First-principles data

Calculations on a Zn atom (bonded to 5 O at 1.91 to 2.27 Å) in amorphous InGaZnO_x (In/Ga/Zn molar ratio 1/3/6) (defect-free, quenched sample 1) with HSE06 on r²SCAN geometries (remark: such values missed their lab check; a learned potential made the glass) yield a ⁶⁷Zn quadrupolar coupling constant C_Q of 23.2 MHz.

With LAK on r²SCAN geometries, we obtain for a Zn atom (bonded to 5 O at 1.99 to 2.19 Å) (the higher in coupling of 2 such) in low-density amorphous structure of InGaZnO4 at 5.24 grams per cubic centimetre (defect-free, quenched sample 5) (remark: such values missed their lab check; a learned potential made the glass) a ⁶⁷Zn quadrupolar coupling constant C_Q of 20.0 MHz.

With LAK on r²SCAN geometries, we obtain for a Zn atom (bonded to 4 O; 2.60 Å from the defect) at interstitial H (charge +1; as a hydroxyl; nearest metals Zn at 2.3 Å, In at 2.5 Å, Zn at 2.6 Å, In at 2.6 Å and In at 2.8 Å) in amorphous In-Ga-Zn oxide (In:Ga:Zn = 2:2:1) (remark: such values missed their lab check; a learned potential made the glass) a ⁶⁷Zn quadrupolar coupling constant C_Q of 28.6 MHz.

With LAK on r²SCAN geometries, we obtain for a Zn atom (neighbours O at 1.92, 1.94 and 1.96 Å; H at 1.72 Å; nearest metal Zn at 2.87 Å; 1.72 Å from the defect) at an O vacancy holding one H (charge +1; as H on metal; the missing O was bonded to 2 In and 2 Zn; nearest metals Zn at 1.8 Å, Zn at 1.9 Å, In at 2.2 Å, In at 2.6 Å and Ga at 3.4 Å) in amorphous In-Ga-Zn oxide (In:Ga:Zn = 2:1:2) (remark: such values missed their lab check; a learned potential made the glass) a ⁶⁷Zn quadrupolar coupling constant C_Q of 21.3 MHz and a η_Q of 0.57.